crystal  symmetry  system  theory  remark  result
SrNbO3  R-3c  neutral strontium-site vacancy, 40-atom cell  r2SCAN  doubtful  near-Fermi-level density of states (DOS, window half-width ≈ 0.4 eV) 0.241 states/eV per atom
Hf4ZrC2N3  I4mm  -  PBEsol  -  near-Fermi-level density of states (DOS, window half-width ≈ 0.4 eV) 0.252 states/eV per atom
K2CuPbN6O12  Fmmm  -  HSE06  -  near-Fermi-level density of states (DOS, window half-width ≈ 0.4 eV) 0.000 states/eV per atom; maximum spin magnetic moment on a single atom 0.677 μB
CoNiSi  Pnma  -  HSE06  -  near-Fermi-level density of states (DOS, window half-width ≈ 0.4 eV) 0.529 states/eV per atom
TaW3S2Se6  Pmm2  tellurium-on-selenium substitution (site 1 of 3), 1 in 12  optB88-vdW  -  near-Fermi-level density of states (DOS, window half-width ≈ 0.4 eV) 0.344 states/eV per atom
V3P  Pm-3n  -  mBEEF  -  near-Fermi-level density of states (DOS, window half-width ≈ 0.4 eV) 0.751 states/eV per atom
TiSi2NbC4  P3m1  neutral carbon-site vacancy (next to 3 Si and 1 Ti), 32-atom cell  r2SCAN  -  near-Fermi-level density of states (DOS, window half-width ≈ 0.4 eV) 0.321 states/eV per atom
Al8C3N4  R-3m  -  LDA  -  near-Fermi-level density of states (DOS, window half-width ≈ 0.4 eV) 0.088 states/eV per atom
YScNb2Ge2  P4mm  neutral H interstitial, 24-atom cell  WC  -  near-Fermi-level density of states (DOS, window half-width ≈ 0.4 eV) 0.699 states/eV per atom
TaVSi  P-62m  neutral antisite vanadium on the silicon sublattice (6-fold site), 27-atom cell  mBEEF  doubtful  near-Fermi-level density of states (DOS, window half-width ≈ 0.4 eV) 0.503 states/eV per atom; spin polarization P close to the Fermi level -5.52 %; total magnetic moment per cell 8.939 μB; maximum spin magnetic moment on a single atom 1.318 μB
L12 TiPd3  Pm-3m  -  LDA  -  near-Fermi-level density of states (DOS, window half-width ≈ 0.4 eV) 0.939 states/eV per atom
Zr6FeGa2  P-62m  germanium-on-gallium substitution, 1 in 6  PBEsol  -  near-Fermi-level density of states (DOS, window half-width ≈ 0.4 eV) 1.016 states/eV per atom
Sr2Zn3InAl4  P-4m2  neutral aluminum-site vacancy (site 3 of 3), 30-atom cell  HSE06  -  near-Fermi-level density of states (DOS, window half-width ≈ 0.4 eV) 0.321 states/eV per atom
γ''-iron mononitride  -  -  rSCAN  -  near-Fermi-level density of states (DOS, window half-width ≈ 0.4 eV) 0.610 states/eV per atom
PuIr2  Fd-3m  tungsten-on-plutonium substitution, 1 in 8  r2SCAN  -  near-Fermi-level density of states (DOS, window half-width ≈ 0.4 eV) 1.410 states/eV per atom; spin polarization P close to the Fermi level 53.15 %; total magnetic moment per cell 33.83 μB; maximum spin magnetic moment on a single atom 5.010 μB
hcp aluminum  P63/mmc  substitutional copper dopant, 1 in 36  r2SCAN  doubtful  near-Fermi-level density of states (DOS, window half-width ≈ 0.4 eV) 0.352 states/eV per atom
Sc3GeTe2  C2/c  -  HLE17  -  near-Fermi-level density of states (DOS, window half-width ≈ 0.4 eV) 0.530 states/eV per atom
Sr2CaAg2Al7  C2/m  neutral aluminum-site vacancy (site 1 of 3), 36-atom cell  HSE06  -  near-Fermi-level density of states (DOS, window half-width ≈ 0.4 eV) 0.367 states/eV per atom
Sc4SnSe3  Cmmm  -  r2SCAN  -  near-Fermi-level density of states (DOS, window half-width ≈ 0.4 eV) 0.454 states/eV per atom
La3AlO  Pm-3m  -  LDA  -  near-Fermi-level density of states (DOS, window half-width ≈ 0.4 eV) 0.595 states/eV per atom
Ba2PtPd3Ga4  C222  Li substituting for Ga (site 2 of 3), 1 in 12  r2SCAN-L  -  near-Fermi-level density of states (DOS, window half-width ≈ 0.4 eV) 0.521 states/eV per atom
CsCl-type CaPd  Pm-3m  neutral H interstitial, 32-atom cell  r2SCAN  -  near-Fermi-level density of states (DOS, window half-width ≈ 0.4 eV) 0.334 states/eV per atom
Y3Zn2Ga4  C2/m  hafnium-on-yttrium substitution (site 2 of 2), 1 in 9  r2SCAN  -  near-Fermi-level density of states (DOS, window half-width ≈ 0.4 eV) 0.429 states/eV per atom
Ta6VC7  R-3m  niobium-on-tantalum substitution (site 3 of 3), 16.7% Nb  r2SCAN  -  near-Fermi-level density of states (DOS, window half-width ≈ 0.4 eV) 0.352 states/eV per atom
TiRh3  Pm-3m  antimony-on-rhodium substitution, 1 in 24  TM  -  near-Fermi-level density of states (DOS, window half-width ≈ 0.4 eV) 0.761 states/eV per atom
hexagonal palladium silicide  -  -  r2SCAN  -  near-Fermi-level density of states (DOS, window half-width ≈ 0.4 eV) 0.211 states/eV per atom
MnP-type platinum silicide  -  tin-on-platinum substitution, 1 in 16  AM05  -  near-Fermi-level density of states (DOS, window half-width ≈ 0.4 eV) 0.304 states/eV per atom
Ti6In2N  P-3m1  neutral oxygen interstitial defect, 27-atom cell  HSE06  -  near-Fermi-level density of states (DOS, window half-width ≈ 0.4 eV) 0.677 states/eV per atom
Cu2Ag4ZnO8  I4/mmm  -  SCAN  -  near-Fermi-level density of states (DOS, window half-width ≈ 0.4 eV) 0.447 states/eV per atom
Sc2PBi  R-3m  zirconium-on-scandium substitution, 1 in 14  optB88-vdW  -  near-Fermi-level density of states (DOS, window half-width ≈ 0.4 eV) 0.414 states/eV per atom
BaPbRu2O6  P3m1  -  PBEsol  -  near-Fermi-level density of states (DOS, window half-width ≈ 0.4 eV) 0.574 states/eV per atom
Hf4Ti2CN5  P1  neutral Hf vacancy (site 2 of 4), 24-atom cell  SCAN+rVV10  -  near-Fermi-level density of states (DOS, window half-width ≈ 0.4 eV) 0.267 states/eV per atom